cristobalite-like germanium diselenide (I-42d), point defect Ta_i
functional: r2SCAN+rVV10
remark: this charge state isn't settled
Q_Bader(Ta), q = +1: 1.65 e

cubic ordered Ga0.75Al0.25P (P-43m), point defect Ta_Al, ordered alloy
functional: r²SCAN
Q_Bader(Ta), q = +2: 1.75 e
Q_Bader(Ta), q = +1: 1.61 e
Q_Bader(Ta), q = 0: 1.43 e